First-principles data

Compound	Theory	E − Eβ-Sn [meV per atom]
diamond cubic tin	MACE-MPA-0 (machine-learned potential)	-27.67